Simulation summary

Task: estimate the PET-MAD-S 1.6 (machine-learned potential) result for GaAl2NAs2 (P3m1, no. 156) (remark: without LO-TO splitting).
Answer: highest optical phonon frequency at Γ 587 1/cm

Task: estimate the CHGNet 0.3.0 (machine-learned potential) result for Hf2Ti3N5 (R-3m, no. 166) (+1% biaxial strain in the (0001) plane).
Answer: elastic strain energy 1.530 meV atom⁻¹ and mean in-plane stress σ∥ (positive = tensile) 2.385 GPa

Q: What does PET-OMat-S (machine-learned potential) give for CdMnTe2 (P3m1) (remark: not the ground state)?
A: The elastic stiffness coefficient c44 is 9.87 GPa.

Task: estimate the DFT-PBEsol result for HfZrNi2Al2 (P-62m, no. 189).
Answer: density of electronic states g(E) within roughly 0.4 eV on either side of the Fermi level 0.517 states/eV per atom

Q: What does DFT-PBE give for SnGeO4 (Cmmm, no. 65)?
A: The formation energy per atom is -1.41 eV/atom.

Q: What does DFT-r2SCAN give for Hf2TiVO8 (Cm) (-1.5% uniaxial strain along [001])?
A: The distance from oxygen to the furthest atom in its first coordination sphere is 2.512 Å and the average lateral strain is 0.482 %.

Q: What does rev-vdW-DF2 give for W2Mo2SeTe7 (P3m1)?
A: The atomic volume is 24.8 Å^3/atom.

Experimentally, HfSiO4 (hafnon (zircon structure), I41/amd) has a formation enthalpy of -2050.6 kJ/mol (298 K, drop solution calorimetry).
Task: estimate the PW91 result for scheelite-type HfSiO4 (I41/a) (remark: doubtful: it includes the strain energy of another functional's geometry).
Answer: formation energy per atom -3.21 eV/atom

Task: estimate the optB88-vdW result for BaHfH6 (R-3m, no. 166) (at 6 GPa).
Answer: density of electronic states g(E) within roughly 0.2 eV on either side of the Fermi level 0.082 states/eV per atom

Task: estimate the PET-OMat-S (machine-learned potential) result for HfGeO4 (I-4m2, no. 119).
Answer: elastic stiffness coefficient c44 46.65 GPa, Voigt-Reuss-Hill Poisson ratio ν_VRH 0.350, vL (polycrystal) 6.023 km/s, transverse acoustic velocity vT in polycrystalline form 2.890 km/s and Debye temperature from elastic constants 415.7 K

Q: What does DFT-PBEsol give for In2Ga3N5 (R3m, no. 160) (-1% biaxial strain in the (0001) plane)?
A: The elastic strain energy is 2.863 meV atom⁻¹ and the mean in-plane stress σ∥ (positive = tensile) is -3.410 GPa.

Q: What does HSE06@PBE give for K3TaNb2O9 (Cm, no. 8) (-1% biaxial strain in the (100) plane)?
A: The calculated VBM–CBM gap is 3.83 eV.

Task: estimate the DFT-PBEsol result for Ga6P5As (C222, no. 21).
Answer: atomic volume 20.5 Å^3/atom

Q: What does PBE+D3(BJ) give for InVP2Cl2 (Amm2, no. 38)?
A: The atomic volume is 23.6 Å^3/atom.

Q: What does MACE-MPA-0 (machine-learned potential) give for CoPtNi6Si4 (Pm, no. 6)?
A: The compression modulus is 186 GPa.

Task: estimate the DFT-PBE result for LiAg3Ir2O6 (C2/m) (-1% uniaxial strain along [010]).
Answer: density of electronic states g(E) within roughly 0.4 eV on either side of the Fermi level 0.482 states/eV per atom, electron spin polarization in an energy window around EF -41.09 %, largest atomic spin magnetic moment 0.618 Bohr magnetons, elastic strain energy 0.404 meV atom⁻¹ and uniaxial stress (tension positive) -0.838 GPa